Simulation summary

Calculations on K2Cd2OSe2 (space group #12) (+3% isotropic strain within the (010) plane) with LDA yield a min. optical phonon freq. at Γ (imag. as negative) of 56.58 cm-1.
With r2SCAN, we obtain for PtAlSn (space group F-43m) a min. optical phonon freq. at Γ (imag. as negative) of 166.3 cm-1, a λ_e-ph of 0.420 and an average distance an electron travels between collisions at 300 K of 13.09 nm.
Calculations on Zr3Pt2NiGa3 (space group #189) with PBEsol yield a min. optical phonon freq. at Γ (imag. as negative) of 107.1 cm-1.
Calculations on ordered Mg0.5Hg0.5O (space group #166) with PBEsol yield a min. optical phonon freq. at Γ (imag. as negative) of 128.5 cm-1, an orientationally averaged electronic relative permittivity ε_r,∞ of 5.399, a lattice thermal conductivity at 300 K, averaged over x, y and z of 21.21 W/mK, a κ_L perpendicular to c at 300 K of 18.15 W/mK, a c-axis lattice thermal conductivity at 300 K of 27.33 W/mK and an average κ_L at 300 K (isotopically pure) of 21.70 W/mK.